{"formula": "IrPd₃Y₄", "sg": "No. 25", "xc": "r2SCAN", "interband imaginary permittivity ε″ at 0.5 eV": 33, "interband imaginary permittivity ε″ at 0.75 eV": 25, "interband imaginary permittivity ε″ at 1 eV": 21, "interband imaginary permittivity ε″ at 1.25 eV": 20, "interband imaginary permittivity ε″ at 1.5 eV": 23, "interband imaginary permittivity ε″ at 2 eV": 17}
{"formula": "Au5CdAl2", "sg": "Immm", "xc": "r2SCAN", "interband imaginary permittivity ε″ at 0.5 eV": 64, "interband imaginary permittivity ε″ at 0.75 eV": 43, "interband imaginary permittivity ε″ at 1 eV": 34, "interband imaginary permittivity ε″ at 1.25 eV": 31, "interband imaginary permittivity ε″ at 1.5 eV": 31, "interband imaginary permittivity ε″ at 2 eV": 12}
{"formula": "AlLaMg₂", "sg": "No. 216", "xc": "r2SCAN", "interband imaginary permittivity ε″ at 0.5 eV": 60, "interband imaginary permittivity ε″ at 0.75 eV": 73, "interband imaginary permittivity ε″ at 1 eV": 33, "interband imaginary permittivity ε″ at 1.25 eV": 16, "interband imaginary permittivity ε″ at 1.5 eV": 11, "interband imaginary permittivity ε″ at 2 eV": 36}
{"formula": "Heusler Fe₂MnSi", "xc": "r2SCAN", "interband imaginary permittivity ε″ at 3 eV": 29, "interband imaginary permittivity ε″ at 5 eV": 9.1}
{"formula": "Zn5Ga7", "sg": "C2/m", "xc": "r2SCAN", "interband imaginary permittivity ε″ at 3 eV": 9.4, "interband imaginary permittivity ε″ at 5 eV": 2.4}
{"formula": "Al₄Ca₂InPt₃", "sg": "No. 115", "xc": "r2SCAN", "interband imaginary permittivity ε″ at 3 eV": 5.4, "interband imaginary permittivity ε″ at 5 eV": 5.9}
{"formula": "Ag₂RuSc₃", "sg": "No. 123", "xc": "r2SCAN", "interband imaginary permittivity ε″ at 3 eV": 10, "interband imaginary permittivity ε″ at 5 eV": 7.6}
{"formula": "Ag₃CaMg₂", "sg": "No. 123", "xc": "r2SCAN", "interband imaginary permittivity ε″ at 3 eV": 2.2, "interband imaginary permittivity ε″ at 5 eV": 2.7}